compound; symmetry; system; functional; formation energy [eV/atom]
Rh5AuC4; No. 164; -; DFT (r2SCAN); 0.58
Li3NiMnAlMo2O8; C222; -; r²SCAN+U; -2.16
Al3Si4Sb3; No. 7; -; r²SCAN+rVV10; -0.09
GdIrO3; No. 62; -; DFT (r2SCAN); -2.23
Ba2HfNbTe6; P21/c; -; DFT (r2SCAN); -1.24
V4As3; No. 63; without spin polarization; DFT (r2SCAN); -0.55
CuFeO3; P63/mmc; -; r²SCAN+U; -0.99
Zn3O; P-6m2; -; DFT (r2SCAN); -0.54
Mg2Ga2O3; No. 164; -; DFT (r2SCAN); -2.14
Ag2Ge2RuS5; No. 38; -; r²SCAN+rVV10; -0.34
LaAgMgSe3; Pnma; -; r²SCAN+rVV10; -1.47
InVTe3; R-3m; -; r²SCAN+rVV10; -0.46